{"formula": "MgPtTe2Br2", "sg": "P-3m1", "xc": "r2SCAN+rVV10", "crystallographic density D_x [g/cm^3]": 6.27, "formation energy with respect to competing phases [meV/atom]": 33, "atomisation energy per atom [eV atom⁻¹]": 3.69}
{"formula": "monoclinic sodium chromium fluoride (Na2CrF4)", "sg": "P21/c, monoclinic", "xc": "r2SCAN+U+rVV10", "crystallographic density D_x [g/cm^3]": 3.33, "formation energy with respect to competing phases [meV/atom]": 71}
{"formula": "orthorhombic URhPtGaSi", "sg": "Cmme, orthorhombic", "xc": "r2SCAN", "crystallographic density D_x [g/cm^3]": 11.77, "formation energy with respect to competing phases [meV/atom]": 143, "atomisation energy per atom [eV atom⁻¹]": 5.62, "DOS at E_F [per eV per atom]": 0.67}
{"formula": "tetragonal Li6Cd5Se6S2", "sg": "P-4m2, tetragonal", "xc": "r2SCAN", "crystallographic density D_x [g/cm^3]": 4.35, "formation energy with respect to competing phases [meV/atom]": 26, "atomisation energy per atom [eV atom⁻¹]": 2.97}
{"formula": "trigonal gallium chromium selenide (GaCrSe3)", "sg": "P-3m1, trigonal", "xc": "r2SCAN+rVV10", "crystallographic density D_x [g/cm^3]": 5.26, "formation energy with respect to competing phases [meV/atom]": 40, "atomisation energy per atom [eV atom⁻¹]": 3.72}
{"formula": "LaAuTe", "sg": "Pnma", "xc": "r2SCAN", "crystallographic density D_x [g/cm^3]": 8.74, "atomisation energy per atom [eV atom⁻¹]": 4.53}
{"formula": "tetragonal copper manganese tin selenide (CuMn2SnSe4)", "sg": "I-42m, tetragonal", "xc": "PBE", "crystallographic density D_x [g/cm^3]": 4.95, "formation energy with respect to competing phases [meV/atom]": 67, "atomisation energy per atom [eV atom⁻¹]": 3.46, "DOS at E_F [per eV per atom]": 0.51}
{"formula": "tetragonal calcium thorium manganese silicide (Ca2ThMn4Si4)", "sg": "I4mm, tetragonal", "xc": "r2SCAN", "crystallographic density D_x [g/cm^3]": 5.07, "formation energy with respect to competing phases [meV/atom]": 79, "atomisation energy per atom [eV atom⁻¹]": 4.29, "DOS at E_F [per eV per atom]": 0.40}
{"formula": "orthorhombic iron(III) fluoride (FeF3)", "sg": "C2221, orthorhombic", "xc": "r2SCAN+U", "crystallographic density D_x [g/cm^3]": 3.22, "formation energy with respect to competing phases [meV/atom]": 177, "experiment": "FeF3 (D0_12, R-3c): density 3.52 g/cm³"}
{"formula": "tetragonal cadmium sulfate (CdSO4)", "sg": "I41/a, tetragonal", "xc": "r2SCAN", "crystallographic density D_x [g/cm^3]": 5.17, "formation energy with respect to competing phases [meV/atom]": 45, "atomisation energy per atom [eV atom⁻¹]": 4.05, "experiment": "CdSO4 (orthorhombic, Pmn21): density 4.69 g/cm³ (298 K)"}
{"formula": "tetragonal cesium tantalum vanadium oxide (Cs2Ta2VO8)", "sg": "P4bm, tetragonal", "xc": "r2SCAN+U", "crystallographic density D_x [g/cm^3]": 6.64, "formation energy with respect to competing phases [meV/atom]": 193}
{"formula": "orthorhombic La2O3Te", "sg": "Cmm2, orthorhombic", "xc": "r2SCAN+rVV10", "crystallographic density D_x [g/cm^3]": 6.54, "formation energy with respect to competing phases [meV/atom]": 115, "atomisation energy per atom [eV atom⁻¹]": 6.28}
{"formula": "tetragonal NdCuOTe", "sg": "P4/nmm, tetragonal", "xc": "r2SCAN", "crystallographic density D_x [g/cm^3]": 7.35, "formation energy with respect to competing phases [meV/atom]": 22}
{"formula": "trigonal barium antimonate (BaSb2O6)", "sg": "P-31m, trigonal", "xc": "PBE", "crystallographic density D_x [g/cm^3]": 5.39, "formation energy with respect to competing phases [meV/atom]": -179, "atomisation energy per atom [eV atom⁻¹]": 4.75}
{"formula": "orthorhombic zirconium titanium aluminum silicide (Zr2TiAl4Si3)", "sg": "Cmmm, orthorhombic", "xc": "PBE", "crystallographic density D_x [g/cm^3]": 4.20, "atomisation energy per atom [eV atom⁻¹]": 5.03, "DOS at E_F [per eV per atom]": 0.41}
{"formula": "Ag2TeO3", "sg": "P-3", "xc": "PBE", "crystallographic density D_x [g/cm^3]": 6.56, "formation energy with respect to competing phases [meV/atom]": 120, "atomisation energy per atom [eV atom⁻¹]": 3.26}